Calculated properties

* (0001)-oriented beta-Si3N4 with surface concentrations of 6.0 NH2/nm2 and 6.0 NH/nm2, reaction N-H* + B(OiPr)3 → N-B(OiPr)2* + iPrOH (first ligand exchange), calculated in a cell of 1.50 square nanometers: rev-vdW-DF2//r2SCAN+rVV10 (remark: not checked against measurements) ΔE_ads of the pre-reaction complex (negative when bound) -0.71 eV, net energy change from isolated reactants to isolated products -0.03 eV, reaction energy from isolated reactants to adsorbed products (before desorption) -0.44 eV, desorption energy of the gaseous byproduct 0.41 eV
* α-cristobalite SiO2(101) with 4.9 single silanols per nm², reaction Mg-O-H* + Zr(NMe2)4 → Mg-O-Zr(NMe2)3* + HNMe2 (next cycle's ligand exchange; following O-H* + MgCp2 → O-Mg(C5H5)* + CpH and then O-Mg(C5H5)* + H2O → O-Mg(OH)* + CpH; the grafted Mg is bonded to two O and one OH of the surface), 1.63 nm² cell: HSE06-D3(BJ)//r2SCAN+rVV10 with a ωB97M-V cluster correction (remark: not checked against measurements; includes a rearrangement of the surface; the starting surface has a lower form) ΔE_ads of the pre-reaction complex (negative when bound) -2.08 eV
* bare m-WO3(001) surface, etch step *W + *OH + HCl(g) → *W-Cl + H2O(g) (HCl turning OH into H2O; once the site has reacted with 1 HCl), simulation cell with a 1.08 nm² cross-section parallel to the surface: rev-vdW-DF2//r2SCAN+rVV10 (remark: not checked against measurements) ΔE_ads before reaction (negative if bound) -0.59 eV, energy of reaction between the separated reactants and the separated products 1.51 eV, reaction energy from the separated reactants to the adsorbed products, before desorption -0.60 eV
* clean InSb(110), reaction PH2C(CH3)3(g) → PHC(CH3)3* + H* (dissociative adsorption; PHC(CH3)3 goes to the In atom and H to the Sb atom) at two bonded surface atoms (bare In and bare Sb), 1.80 nm² cell: HSE06-D3(BJ)//r2SCAN+rVV10 (remark: not checked against measurements) adsorption energy of the reactant before it reacts (negative values mean binding) -1.26 eV, energy change on going from the separated reactants to the product -0.52 eV